Within r2SCAN, NbW<sub>8</sub>Cr (P4/mmm, tetragonal) is found to have an E<sub>form</sub> of 0.0 eV atom⁻¹.
cubic Na<sub>3</sub>SbSe<sub>4</sub> (I-43m, cubic) was studied in r²SCAN+rVV10, where its E<sub>form</sub> equals -0.9 eV atom⁻¹.
PbReO4Cl (Pmn21) was studied in r2SCAN, where its E<sub>form</sub> equals -1.7 eV atom⁻¹.
Within HSE06, bismoclite (BiOCl) is found to have an E<sub>form</sub> of -1.2 eV atom⁻¹. Experiment gives it a formation enthalpy of -366.9 kJ/mol (tetragonal, 298 K).
Fe<sub>2</sub>VO<sub>5</sub>F (Cc, monoclinic) was studied in r²SCAN+U, where its E<sub>form</sub> equals -2.0 eV atom⁻¹.
Within r²SCAN+rVV10, Na<sub>6</sub>BiH<sub>2</sub>Br (P4/mmm, tetragonal) is found to have an E<sub>form</sub> of -0.6 eV atom⁻¹.
Within PBE, cubic WC is found to have an E<sub>form</sub> of 0.3 eV atom⁻¹. As measured, WC (hexagonal, P-6m2) has a formation enthalpy of -9.1 kcal/mol, or -0.197 eV/atom.
CrFeNi<sub>2</sub> (Pmma, orthorhombic) was studied in r2SCAN, where its E<sub>form</sub> equals 0.0 eV atom⁻¹.
Th<sub>2</sub>Rh<sub>3</sub>Si<sub>5</sub> (Ibam, orthorhombic) was studied in PBE, where its E<sub>form</sub> equals -1.0 eV atom⁻¹.
Within r2SCAN, SrSnN2 (R-3m) is found to have an E<sub>form</sub> of -0.4 eV atom⁻¹.
Within r2SCAN, CsZnAlSb2 (I-4m2) is found to have an E<sub>form</sub> of -0.4 eV atom⁻¹.
Within r²SCAN+U, CoMnF6 (P-1) is found to have an E<sub>form</sub> of -2.5 eV atom⁻¹.